Simulation summary

r²SCAN+rVV10 predicts that the reaction (O)2SiH(NMe2)* + H2O → (O)2SiH(OH)* + HNMe2 (co-reactant's ligand exchange; following O-H* + SiH(NMe2)3 → O-SiH(NMe2)2* + HNMe2 and then O-H* + O-SiH(NMe2)2* → (O)2SiH(NMe2)* + HNMe2; the grafted Si is bonded to two O of the surface) on amorphous SiO2 with 4.1 OH per nm² (1.45 nm² cell) (remark: one patch of a glass that a learned potential made; charges from the smooth valence density) has a Bader atomic charge on the reacting Si centre at the saddle point of 3.04 e, a Bader atomic charge on the reacting N centre at the saddle point of -1.47 e, a Bader atomic charge on the reacting O centre at the saddle point of -1.32 e and a Bader atomic charge on the reacting H centre at the saddle point of 0.56 e.

DD-PBE0 on HSE06 geometries predicts that Zr substituting for Hf neighboring Nb substituting for Hf in baddeleyite-type HfO2 (charge -1, spin 1, about C1 symmetry, nucleus: O with 3 Hf at 2.12 to 2.23 Å and 1 Nb at 2.22 Å, 2.22 Å from the atom with the most spin) has an a_iso(¹⁷O) of 0.43 MHz, a ¹⁷O anisotropic HFCC A_aniso (A∥ = A_iso + 2A_aniso) of -2.17 MHz, an oxygen-17 quadrupole coupling constant (QCC) of -0.81 MHz and a spin-up minus spin-down electron count in the atom's Voronoi cell of 0.059 electrons.

r²SCAN+rVV10 predicts that AsH3 adsorbed on amorphous Al2O3 with 7.2 F per nm² (molecularly adsorbed at 0.90 per nm²) (remark: not checked against measurements; one small patch, and a learned potential made the glass; the surface is metastable, as it has a lower form) has a binding energy to the surface (negative if bound) of -0.70 eV.

PBEsol with a finer k-mesh on r²SCAN+rVV10 geometries gives a shorted capacitor of polar (Pca21) Hf0.5Zr0.5O2 (001) between Mo(111) electrodes (8 cation planes thick, ordered alloy, bcc Mo strained to fit the film, abrupt single-domain model, polarization counted from cubic fluorite) (remark: the same calculation in r2SCAN+rVV10 missed its lab check; the electrode is strained by up to 6.3%; an electrode reconstructed; includes any change in the interface's bonding) an n-type SBH difference between polarization states (away from minus toward the electrode) of -1.02 eV.

r²SCAN+rVV10 predicts that a tetragonal P4mm KNbO3(001) slab between two Ru-terminated RuAl(001) contacts held at the same potential (16 cation planes thick, ending in NbO2 below and KO above, CsCl-type RuAl strained to fit the film, abrupt single-domain model, polarized away from the top interface, at the interface that the polarization points away from) (remark: not checked against measurements; the electrode is strained by up to 5.8%) has a distance along the interface normal from the film's last cations to the 1st electrode layer of 2.48 angstrom, a buckling of the first electrode layer of 0.43 angstrom, a net charge of the nearer electrode half by Bader partitioning, normalised to interface area of 1.83 e/nm², an average Bader charge of the film's outermost O atoms of -1.10 e and a Δz_max of the film's O beyond its outermost cations of 0.35 angstrom.

harmonic transition-state theory on r²SCAN+rVV10//rev-vdW-DF2 predicts that the reaction dmap* → CH3N(CH3)CH2C(CH3)O* + H* on Al-terminated Ni2Al3(10-11) (dmap: 1-dimethylamino-2-propoxide) (remark: the same calculation in rev-vdW-DF2 missed its lab check on barriers; the barrier may be too low, as DFT didn't follow the whole path) has a lg(k_fwd/s⁻¹) at 200 °C of -2.4, a lg(k_fwd/s⁻¹) at 300 °C of 0.4, a lg(k_fwd/s⁻¹) at 400 °C of 2.3 and a log10 k_b (s⁻¹ per site, unit coverages) at 300 °C of -1.2.

LAK on r²SCAN+rVV10 geometries predicts that 2H-phase WSe2 (P63/mmc) with 2.08% Sb-for-Se substitution (dopant concentration 6.7×10²⁰ cm⁻³) (bulk layered structure, periodically repeated neutral impurities, r2SCAN+rVV10 lattice of the pure host, spin-orbit coupling not included) (remark: the same calculation in HSE06 missed its lab check) has a calculated energy gap change of the dopant-free host with an equal number of holes in a homogeneous neutralizing background of 0.001 eV.

LAK on r²SCAN geometries gives an O atom (bonded to 2 In and 1 Ga; 3.28 Å from the defect) at an O vacancy with one H 3.5 Å away (charge -1; as H on metal; the missing O was bonded to 3 In and 1 Zn; the metals nearest to the vacant site are In at 1.9 Å, In at 2.2 Å, In at 2.2 Å, In at 2.4 Å and Zn at 2.9 Å) in non-crystalline In–Ga–Zn oxide with [In]:[Ga]:[Zn] = 4:2:3 (remark: such values missed their lab check; a learned potential made the glass; it may ionize in a larger cell; metals trap two of the electrons, and in HSE06 such forms are almost never as stable as charge +1) an electric quadrupole coupling constant C_Q of the O-17 nucleus of 4.84 MHz.

DD-r²SCAN gives Ge substituting for Y neighboring F substituting for O in bixbyite Y2O3 (lowest-energy configuration for each charge state) (remark: not checked against measurements) a defect relaxation volume in charge state +2 at E_F = E_VBM of -9.4 Å3, a ΔV_rel (q = +2, E_F = E_C) of -0.1 Å3, a lower bound over defect orientations of the formation energy change per unit tensile biaxial strain in the (001) plane, charge +2, Fermi level at VBM of 66 meV/%, a max. slope of formation energy vs. (001) biaxial tensile strain across orientational variants of the defect, q = +2, E_F = VBM of 105 meV/%, a rate of change of the formation energy with uniaxial-stress tensile strain along [110], q = +2, Fermi energy at the valence band edge, lowest value over orientations of 5 meV/% and a formation energy change per unit tensile strain under [110] uniaxial stress, highest value over orientations, q = +2, E_F at the valence band maximum of 52 meV/%.

r²SCAN molecular dynamics predicts that one impact of a neutral 50 eV Ar atom on clean β-Si3N4 (0001) surface after reconstruction (normal incidence, aimed at a point 0.1 Å from the middle of the widest gap between the top atoms, trajectory passing 0.24 Å from N 1.7 Å below the top and 1.54 Å from Si 1.9 Å below the top, slab at 0 K, depth measured down from the host's highest atom, negative above it) (remark: one trajectory, not a mean) has a slab KE at t = 38.7 fs of 19.30 eV, a slab KE at t = 83.9 fs of 6.27 eV, a slab KE at t = 150.9 fs of 6.78 eV, a slab KE at t = 201.3 fs of 4.88 eV, a slab KE at t = 229.1 fs of 4.39 eV and a slab KE at t = 271.2 fs of 3.06 eV.

DD-PBE0 on HSE06 geometries predicts that a Sb substitutional neighboring an Au substitutional in Si (+1 charge state, S = 1/2, symmetry close to Cs) (remark: the ground state is unsure) has a total spin-up minus spin-down population of the Au atoms of 0.16 electrons, a total spin-up minus spin-down population of the Sb atoms of 0.01 electrons and a total spin-up minus spin-down population of the Si atoms of 0.83 electrons.

HSE06 on r²SCAN+rVV10 geometries gives wurtzite AlN co-doped with In (16.7% of cation sites) and Y (16.7% of cation sites) (cell relaxed to zero stress, single Al32In8Y8N48 SQS, all units switched together via the layered hexagonal phase) (remark: not checked against measurements) a transition-state energy for polarization switching, relative to the initial polar state of 257.6 meV per formula unit.

transition-state theory on HSE06-D3(BJ)//r²SCAN+rVV10 predicts that the reaction S-H* + AlMe3 → S-AlMe2* + CH4 (first ligand exchange) on Ge(100)-(2×1), SH + H on every dimer, non-alternating (all SH on the same side of the dimer row) (A = 1.28 nm² per surface cell) (remark: r2SCAN+rVV10 missed its lab check on barriers) has a log10 of the rate in s⁻¹ per unoccupied site for gas-phase reactant at 1 Torr crossing the barrier at 100 °C of 3.2, a log10 of the rate in s⁻¹ per unoccupied site for gas-phase reactant at 1 Torr crossing the barrier at 200 °C of 2.4, a log10 of the rate in s⁻¹ per unoccupied site for gas-phase reactant at 1 Torr crossing the barrier at 300 °C of 1.8, a log10 of the rate in s⁻¹ per unoccupied site for gas-phase reactant at 1 Torr crossing the barrier at 400 °C of 1.5, a base-10 logarithm of the rate constant (s⁻¹) at 100 °C, with the adsorbed state as the initial state of 5.4 and a base-10 logarithm of the rate constant (s⁻¹) at 200 °C, with the adsorbed state as the initial state of 7.0.

HSE06 predicts that interstitial O in amorphous In-Ga-Zn oxide (In:Ga:Zn = 1:3:2) (at a site where it rests at charge 0 as a peroxide ion, with O bonded to Ga at 1.94 Å, Ga at 2.12 Å, and O bonded to Zn at 2.02 Å, Ga at 2.16 Å, Zn at 2.19 Å) (remark: a learned potential made the glass; not checked against measurements, and a related check on crystals missed; one site in one model) has an ε(0/2-) − E_v of 1.06 eV.

PBEsol on HSE06 geometries gives a F interstitial defect neighboring a Si-on-C antisite in 4H-SiC (4H polytype, charge 0, spin 1/2, on the hexagonal site of C, about Cs symmetry, nucleus: Si with 4 C at 1.88 to 1.89 Å, 4.84 Å from the atom with the most spin) (remark: this charge is never the stable one) a spin-up minus spin-down electron count in the atom's Voronoi cell of 0.018 electrons.

ωB97M-V/SMD//B3LYP-D4 gives the aqueous Si-N bond scission in Si(SiH3)2(NH2)-NHSiH3, a silicon-rich nitride cluster, by the HF2⁻ anion (3 additional explicit water molecules, 1 M etchant, associative mechanism) (remark: this method missed its lab check; probably overstates the barrier, as another protonated group would leave first; ωB97M-V's Si-N barriers are far below those from measured etch rates) a ΔE‡_elec(gas) contribution to ΔG‡ (25 °C) of 88.7 kJ/mol, an implicit solvation term in ΔG‡ (25 °C) of -40.2 kJ/mol, a zero-point correction to the Gibbs free energy barrier at 25 °C of -2.7 kJ/mol, a thermal enthalpy term in the activation free energy at 25 °C of -1.9 kJ/mol and a -TΔS term in the Gibbs free energy barrier at 25 °C of 4.7 kJ/mol.